Simulation summary

When Si<sub>5</sub>Se<sub>7</sub> [#12] is calculated with DFT (PBEsol), the ΔE<sub>f</sub> is -0.2 eV per atom.
When BeTl<sub>2</sub>GeTe<sub>4</sub> [#121] (I-42m atomic arrangement with 33% mixed pairs) is calculated with PBEsol+D3(BJ) (remark: doubtful: it includes the strain energy of another functional's geometry), the ΔE<sub>f</sub> is -0.1 eV per atom.
We ran DFT-LDA on the tantalum gold carbide Ta<sub>2</sub>Au<sub>2</sub>C [#166] and found that its ΔE<sub>f</sub> is -0.4 eV per atom.
We ran DFT (PBEsol) on the lithium thorium nitride Li<sub>2</sub>ThN<sub>2</sub> [#164] and found that its ΔE<sub>f</sub> is -1.1 eV per atom.
When MgGa2 [I4/mmm] is calculated with DFT (PBEsol), the ΔE<sub>f</sub> is -0.1 eV per atom. Measurements on MgGa2 (phase not stated) find a formation enthalpy of -27.72 kJ/mol, or -0.09575 eV/atom (derived from measured fusion and liquid mixing enthalpies, fusion and mixing calorimetry).
When KSrHfNbO<sub>6</sub> [#216] is calculated with SOGGA11, the ΔE<sub>f</sub> is -2.5 eV per atom.
We ran r2SCAN-L on Zr<sub>6</sub>RuTeSe [#174] and found that its ΔE<sub>f</sub> is -0.7 eV per atom.
We ran r2SCAN meta-GGA on Ge<sub>2</sub>Bi<sub>2</sub>Se<sub>5</sub> [#8] and found that its ΔE<sub>f</sub> is -0.3 eV per atom.
We ran AM05 on SrMg<sub>2</sub>P<sub>2</sub>O<sub>8</sub> [#148] (remark: doubtful: it includes the strain energy of another functional's geometry) and found that its ΔE<sub>f</sub> is -2.7 eV per atom.
When P<sub>2</sub>S<sub>3</sub> [#62] is calculated with PBEsol+D3 (remark: doubtful: it includes the strain energy of another functional's geometry), the ΔE<sub>f</sub> is -0.3 eV per atom. In the lab, P2S3 (phase not stated) shows a formation enthalpy of -19.2 kcal/mol (relative to white phosphorus).
When the indium gallium phosphide In<sub>5</sub>GaP<sub>6</sub> [#156] is calculated with r2SCAN+D4 (remark: doubtful: it includes the strain energy of another functional's geometry), the ΔE<sub>f</sub> is -0.4 eV per atom.
We ran r2SCAN meta-GGA on IBr<sub>3</sub> [#2] (remark: doubtful: it includes the strain energy of another functional's geometry) and found that its ΔE<sub>f</sub> is -0.2 eV per atom.
We ran PET-OMat-S (machine-learned potential) on Ni3AgCu4 [P2/m] and found that its ΔE<sub>f</sub> is 0.1 eV per atom.
When LiScTiCoCu<sub>2</sub>Al<sub>3</sub> [#6] is calculated with BEEF-vdW, the ΔE<sub>f</sub> is -0.3 eV per atom.
When MnGe4 [Fmmm] is calculated with r2SCAN meta-GGA, the ΔE<sub>f</sub> is 0.1 eV per atom.
When HfMoW2Si4 [Pmmm] is calculated with DFT (PBEsol), the ΔE<sub>f</sub> is -0.1 eV per atom.
We ran BLYP on the barium scandium nitride Ba<sub>2</sub>ScN<sub>4</sub> [#139] (remark: doubtful: it includes the strain energy of another functional's geometry) and found that its ΔE<sub>f</sub> is -0.4 eV per atom.
We ran r2SCAN meta-GGA on MgSc2ZrO [P4/mmm] and found that its ΔE<sub>f</sub> is -1.3 eV per atom.
When the barium copper silver oxide Ba<sub>4</sub>CuAgO<sub>8</sub> [#65] is calculated with HSE06 hybrid DFT (remark: doubtful: it includes the strain energy of another functional's geometry), the ΔE<sub>f</sub> is -1.6 eV per atom.
We ran HSE06 hybrid DFT on Ta4V5 [P-3m1] (remark: doubtful: it relaxed to a cell whose proportions differ from the given one's by over 8%) and found that its ΔE<sub>f</sub> is 0.0 eV per atom.
When the barium aluminum lead oxide BaAl<sub>2</sub>PbO<sub>6</sub> [#148] is calculated with BLYP+D3 (remark: doubtful: it includes the strain energy of another functional's geometry), the ΔE<sub>f</sub> is -2.5 eV per atom.
We ran HSE06+D3(BJ) on Sb<sub>2</sub>AsS<sub>2</sub> [#12] (remark: doubtful: it includes the strain energy of another functional's geometry) and found that its ΔE<sub>f</sub> is -0.2 eV per atom.
We ran DFT (PBEsol) on the palladium copper phosphide Pd<sub>5</sub>CuP [#123] and found that its ΔE<sub>f</sub> is -0.3 eV per atom.
We ran MS-PBEl on La<sub>2</sub>PdHgSb<sub>2</sub>O<sub>2</sub> [#115] (remark: doubtful: it includes the strain energy of another functional's geometry) and found that its ΔE<sub>f</sub> is -1.7 eV per atom.